Calculated properties

| crystal | space group | system | method | remark | result |
|---|---|---|---|---|---|
| Zr₃W₂ | I4/mmm | - | r2SCAN | - | formation enthalpy 0.23 eV atom⁻¹ |
| InGaSe2 | P3m1 | at 0.5 GPa | HSE06+D3 | - | frequency of the lowest Γ-point optical mode (negative values denote imaginary frequencies) 15.14 1/cm |
| Ca₂InSn | P4/mmm | - | HSE06 | - | theoretical band gap E_g 0.00 eV |
| Na2CdSnS4 | I-4 | - | r2SCAN | - | formation enthalpy -0.97 eV atom⁻¹ |
| Ag2ZnSiS4 | Pc | -1.5% biaxial strain in the (010) plane | PBEsol | without LO-TO splitting | ω_max(Γ) 513 1/cm |
| ordered Sn₀.₁₂₅Si₀.₈₇₅ | P4̄m2 | +1% biaxial strain in (001), no Poisson relaxation | HSE12s | - | theoretical band gap E_g 0.79 eV |
| Cu₂ZrP₂ | P3̄m1 | uniaxial strain ε = +3% along [0001] | vdW-DF3-opt1 | - | mean density of states in a window of roughly ±0.2 eV centred on E_F 0.167 states/eV per atom |
| Ba₂Li₃Ge | R3̄m | - | r2SCAN | doubtful: it relaxed to a cell whose proportions differ from the given one's by over 8% | volume 29.8 A^3/atom |
| Lu2RuNi3 | R-3m | -2.4% biaxial strain in the (10-10) plane | PBEsol | without LO-TO splitting | ω_max(Γ) 317 1/cm |
| La10MgCd | I4/mmm | - | MACE-MPA-0 (machine-learned potential) | - | frequency of the lowest Γ-point optical mode (negative values denote imaginary frequencies) 41.75 1/cm |
| ordered Mg₀.₈Zn₀.₂S | R3m | - | HSE06 | - | theoretical band gap E_g 3.88 eV |
| Mo₃Co₃Al₂ | R32 | pressure: 8 GPa | HSE06 | - | theoretical band gap E_g 0.00 eV |